Calculated properties

With HSE06-D3(BJ)//r2SCAN+rVV10, we obtain for the reaction Si-O-H* + LaCp3 → Si-O-La(C5H5)2* + CpH (next cycle's ligand exchange; following O-H* + SiCl4 → O-SiCl3* + HCl and then O-SiCl3* + H2O → O-SiCl2(OH)* + HCl and then O-SiCl2(OH)* + H2O → O-SiCl(OH)2* + HCl and then O-SiCl(OH)2* + H2O → O-Si(OH)3* + HCl; the grafted Si is bonded to one O of the surface) on α-cristobalite SiO2(101) with 4.9 single silanols per nm² (1.63 nm² cell) (remark: not checked against measurements) a pre-reaction adsorption energy (negative = energetically favorable) of -1.47 eV, an energy of the separated products relative to the separated reactants of -0.48 eV, an energy of the separated products relative to the separated reactants for the best site identified of -1.02 eV, a ΔE_rxn from separated reactants to products still adsorbed on the surface of -1.19 eV and an E_des of the gas-phase product of 0.71 eV.